First-principles data

Compound, Space group, System, Theory, E_ads(H) from the RPA [eV], E_ads(Cl) from the RPA [eV], Adsorption energy difference (H minus Cl) in the random phase approximation [eV]
Au2GeP3, P2/c, "(100) surface, sites: 1", "RPA, on RPBE's structures", -0.40, -0.42, 0.02